Computed values

Calculations on neutral Sn_{Se} (8-fold site) in a sheet of W2SnS4Se2 (pure-element reservoirs, 27-atom supercell) with LDA (remark: doubtful: it includes the strain energy of another functional's geometry) yield a ΔE_f of 1.95 eV. Calculations on a (100)-oriented surface of tetragonal SrAg2SbAs (P4/nmm, No. 129) (4.6 Å thick film) with r2SCAN+SOC yield a WF of 4.28 eV. Calculations on Ti_{Zr} (site 1 of 2) in hexagonal ZrPdAs (P63/mmc, No. 194) (1-in-16 replacement) with MS-B86bl (remark: doubtful: the moment doesn't fit the electron count, so bands are partly filled on this k-mesh) yield a total magnetic moment per cell of 0.547 μB and a maximum atom-resolved spin moment of 0.765 μB. Calculations on Sn substituting for V in LaVO4 (P21/c) (1 in 4) with PBEsol (remark: doubtful: two programs disagree under PBEsol) yield a substitutional energy of 6.60 eV. Calculations on neutral V_{Zr} (14-fold site) in tetragonal Zr3Pd5 (P4/mmm, No. 123) (32-atom supercell, Zr-rich conditions) with r2SCAN yield a ΔE_f of 2.98 eV. With PBEsol, we obtain for Ti_{Pd} (site 1 of 2) in TiAl3-type TaPd3 (1-in-27 replacement) a N(E) within ~0.4 eV of E_F of 0.476 states/eV per atom. Calculations on a (110)-oriented surface of tetragonal MnCo5 (P4/mmm, No. 123) (6.9 Å thick film) with HSE06 (remark: doubtful: it includes the strain energy of another functional's geometry) yield a surface formation energy of 0.99 J/m^2. With PBEsol, we obtain for the (11-20) surface of Co2Al5 (R-3m) (5.5 Å film) a surface formation energy of 1.61 J/m^2. With r2SCAN, we obtain for tetragonal Pt2Ni2CuRu3 (I4mm, No. 107) a cell volume per atom of 13.0 Å^3/atom. With HSE03, we obtain for the (100) surface of LaSc2Ga4 (Immm) (8.1 Å film) a calculated electronic band gap of 0.00 eV. With HSE06, we obtain for monoclinic ZnHgSeTe (C2, No. 5) a calculated electronic band gap of 0.87 eV. With MS-PBEl, we obtain for a (100)-oriented surface of orthorhombic VPt2Pd6 (Fmmm, No. 69) (7.7 Å thick film) a calculated electronic band gap of 0.00 eV. Calculations on neutral Sr_{i} in monoclinic Sr2CaPt8Pd (C2/m, No. 12) (pure-element reservoirs, 36-atom supercell) with r2SCAN yield a ΔE_f of 1.65 eV. Calculations on NaMnCl3 (R-3) with MGGAC yield a total magnetic moment per atom of 1.00 μB per atom. Calculations on neutral V_{Sr} in monoclinic SrZrO3 (SZO) (C2/m, No. 12) (calculated in a cell of 40 atoms) with PBEsol (remark: doubtful) yield a total magnetic moment per cell of 2 μB and a maximum atom-resolved spin moment of 0.471 μB. With AM05, we obtain for neutral V_{Rh} in tetragonal LaScRhSi2 (I-4m2, No. 119) (pure-element reservoirs, 25-atom supercell) (remark: doubtful: it includes the strain energy of another functional's geometry) a ΔE_f of 2.67 eV. With optB88-vdW, we obtain for a (110)-oriented surface of monoclinic Ti4TaAl5 (P2/m, No. 10) (5.2 Å thick film) (remark: doubtful: it includes the strain energy of another functional's geometry) a surface formation energy of 2.12 J/m^2. Calculations on the (100) surface of Sc4GeO8 (C2/m) (5.0 Å film) with r2SCAN+D3(BJ)-ATM yield an electron affinity of 3.05 eV. Calculations on a (11-20)-oriented surface of trigonal TaWMo2P4 (P3m1, No. 156) (8.1 Å thick film) with r2SCAN yield a WF of 4.47 eV. Calculations on the (100) surface of K2NaNbSe4 (I-42m) (8.0 Å film) with LDA (remark: doubtful: the cells may differ in a second way, such as a distortion that only some of them made, so their differences needn't come from the stated change) yield an electron affinity of 4.23 eV. Calculations on a neutral H vacancy in Rb2KTeH (P4/mmm) (40-atom cell, from the pure elements) with PET-OMat-S (machine-learned potential) yield a ΔE_f of 0.97 eV. Calculations on neutral H_{i} in orthorhombic Pt3B (P2221, No. 17) (calculated in a cell of 32 atoms) with HSE06 yield a N(E) within ~0.4 eV of E_F of 0.323 states/eV per atom. With PBEsol, we obtain for tetragonal Y2Re3NiSi4 (P-4m2, No. 115) a N(E) within ~0.4 eV of E_F of 0.621 states/eV per atom. Calculations on Ag_{Zn} (6-fold site) in cubic Hf3Zn3N (Fd-3m, No. 227) (1-in-12 replacement) with r2SCAN yield a unit-cell parameter a of 11.97 angstrom, an average distance from the dopant site to its 6 nearest neighbors of 2.618 angstrom and a relative change in volume per atom of 0.792 %. Calculations on Te substituting for S (site 2 of 4) in Zr2TiSnS8 (P2/m) (1 in 16) with LDA yield a calculated HOMO-LUMO gap of 0.000 eV. With r2SCAN, we obtain for Cu_{Zn} in chalcopyrite zinc germanium phosphide (1-in-10 replacement) a substitutional energy of 1.01 eV. With v2-sregTM, we obtain for a two-dimensional structure of monoclinic NbAsSe5 (P21/m, No. 11) (2-layer) a calculated electronic band gap of 0.00 eV. With r2SCAN, we obtain for a (11-20)-oriented surface of trigonal Co2PtTe6 (P-31m, No. 162) (10.0 Å thick film) a WF of 5.00 eV. With HSE06, we obtain for S_{O} in tetragonal Ca4PtBiO (I4mm, No. 107) (1-in-5 replacement) a N(E) within ~0.4 eV of E_F of 0.278 states/eV per atom. Calculations on a (100)-oriented surface of tetragonal SrAu2ZnSn (I-4m2, No. 119) (6.6 Å thick film) with r2SCAN yield a mean NN distance of 2.786 angstrom, a film thickness measured between the outermost atomic centers of 5.092 angstrom and a shortest interatomic distance of 2.581 angstrom. Calculations on tetragonal MgRu2Ge2 (I4/mmm, No. 139) with PET-OMAD-S (machine-learned potential) yield a stiffness matrix element C44 of 17.91 GPa, a ν_VRH of 0.384, a polycrystalline longitudinal sound velocity of 4.859 km/s, a shear sound speed (polycrystalline) of 2.110 km/s and a Debye temperature Θ_D from the average sound velocity of 277.1 K. With SG4, we obtain for a (100)-oriented surface of triclinic LiCl2 (P-1, No. 2) (7.0 Å thick film) (remark: doubtful: it includes the strain energy of another functional's geometry) a surface formation energy of 0.04 J/m^2.